First-principles data

HSE run on InAl₄P₄As (R3m, no. 160) finished: formation energy = -0.61 eV/atom
OFR2 run on HfZrCN (Pmma, no. 51) finished: formation energy = -1.43 eV/atom
GGA-PBEsol run on Sc₆BiSb₂S₃ (C2/m, no. 12) finished: formation energy = -1.41 eV/atom
r²SCAN run on Hf₄Al₃ (P6/mmm, no. 191) finished: formation energy = -0.45 eV/atom
SCAN+rVV10 run on CaLaTi₄Ir₆ (I4/mmm, no. 139) finished: formation energy = -0.92 eV/atom
GGA-PBEsol run on Ba₂PtCuN (P4/mmm, no. 123) finished: formation energy = -0.39 eV/atom
r²SCAN run on Mg₂ZrTaN₄ (P2/m, no. 10) finished: formation energy = -1.43 eV/atom
r2SCAN+rVV10 run on Pd2AgZn (Fm-3m) finished: formation energy = -0.32 eV/atom
r²SCAN run on MoZrTa₂Si₂ (Fmm2, no. 42) finished: formation energy = -0.56 eV/atom
GGA-PBEsol run on NbFe4 (I4/mmm) finished: formation energy = 0.01 eV/atom
WC run on KNa2Hg3SbP (R3m) (remark: doubtful: it includes the strain energy of another functional's geometry) finished: formation energy = -0.08 eV/atom
DFT-LDA run on HfZrC (P3m1, no. 156) finished: formation energy = -0.67 eV/atom